Computed values

Task: estimate the PBEsol result for RhAg2Zn4 (No. 139).
Answer: frequency of the lowest Γ-point optical mode (negative values denote imaginary frequencies) 39.67 cm-1, 300 K lattice-scattering resistivity in the basal plane 26.88 uOhm cm, phonon-induced electrical resistivity in the c direction at 300 K 10.51 uOhm cm, λe-ph 0.304 and mean free path le of conduction electrons at 300 K 11.41 nm

Q: What does WC give for Ni2Ge (No. 194)?
A: The V/N is 11 Å3/atom.

Q: What does PET-OMat-S (machine-learned potential) give for InAl2NP2 (P3m1)?
A: The single-crystal elastic constant C44 is 37.39 GPa, the Poisson's ratio (Voigt–Reuss–Hill average) is 0.276, the HV (empirical estimate) is 7.018 GPa, the aggregate compressional wave velocity VP is 6.508 km/s, the aggregate shear-wave velocity VS is 3.618 km/s and the Debye temperature from elastic constants is 448.9 K.

Task: estimate the r²SCAN result for MgZnO2 (No. 160) (+1.2% biaxial strain in the (10-10) plane).
Answer: c 15.91 angstrom, crystallographic density Dx 4.223 g/cm^3, average nearest-neighbor distance 1.974 angstrom, shortest center-to-vertex distance in the O coordination polyhedron 1.966 angstrom, longest center-to-vertex distance in the O coordination polyhedron 1.993 angstrom and lattice strain Δd/d0 of the (10-10) planes -1.237 %